r²SCAN gives α-GaF$_{3}$ (temperature: 300) a c-axis lattice thermal conductivity at room temperature from the Boltzmann transport equation with r2SCAN of 14.95 W/(m K) and a lattice thermal conductivity enhancement on isotopic purification at room temperature (r2SCAN) of 0.3 %.